First-principles data

reaction Ru(dmpd)2* → Ru(CH3C(CH)CHC(CH2)CH3)(dmpd)* + H* on Ru(0001) precovered with 5.0 O per nm², 1.59 nm² cell, dmpd: 2,4-dimethylpentadienyl by RPBE//rev-vdW-DF2 (remark: the reactant is unbound in this method, so this means little) => activation barrier from the adsorbed reactant 0.45 eV